{"formula": "all-amorphous Al2O3-on-InGa3Zn2O8 stack", "case": "O atom (bonded to 2 Al at 1.73 to 1.75 Å with an angle of 98°; 1.6 Å from the defect's centre; 2.7 Å into the amorphous Al2O3 from the interface) at an O vacancy (charge +2; 1.2 Å into the amorphous Al2O3 from the interface) in a stack", "xc": "HSE06 ΔSCF", "remark": "atoms' shifts narrowly missed their lab check; one small model of the interface; includes a wider rearrangement of the stack; atoms move off their sites", "O 1s core-level shift with respect to the mean binding energy in the interior of a-Al2O3 without the defect [eV]": -0.75}
{"formula": "β-Si3N4(0001) with surface densities of 6.0 nm⁻² for NH2 and 6.0 nm⁻² for NH", "case": "band of the N-H stretch of weakly hydrogen-bonded NH bonded to two Si (2 modes per cell) at the reacting site before the step N-H* + SiHCl3 → N-SiHCl2* + HCl, 1.5 nm² cell", "xc": "PBEsol", "remark": "not checked against measurements; rough, from few k-points", "IR intensity per cell summed over both in-plane directions [km/mol]": 850}
{"formula": "amorphous In-Zn oxide (In:Zn = 2:1)", "case": "O atom (bonded to 2 In and 2 Zn; to 3 In and 1 Zn without the defect; 1.80 Å from the defect) at an O vacancy (charge 0; the missing O was bonded to 1 In and 3 Zn; nearest metals Zn at 1.9 Å, In at 2.2 Å, Zn at 2.3 Å, Zn at 2.3 Å and In at 3.3 Å)", "xc": "LAK on r²SCAN geometries", "remark": "such values missed their lab check; a learned potential made the glass; includes a lasting rearrangement of the glass", "electric quadrupole coupling constant C_Q of the O-17 nucleus [MHz]": -1.73}
{"formula": "an N vacancy near the interface of Al2SiO5 on GaN(0001)", "case": "1.5 Å into the GaN from interface 1, the Ga face, (0001), of GaN against Al2SiO5, at a site bonded to 4 Ga", "xc": "HSE06", "remark": "one site in one model; one charge is only metastable; a charge may be bound only by the small cell; this method missed its lab check", "Fermi level above the amorphous Al2SiO5 VBM at which charge states -2 and -3 have equal formation energy [eV]": 5.19, "(-2/-3) charge transition level below the CBM of amorphous Al2SiO5 [eV]": 0.52}